DFT-LDA run on TaTiW2Mo2 (I4/mmm, no. 139) (remark: doubtful: it includes the strain energy of another functional's geometry) finished: ΔH_mix relative to TaW3Mo2 (P4/mmm) and TaTi3Mo2 (P4/mmm) = -60.81 meV/atom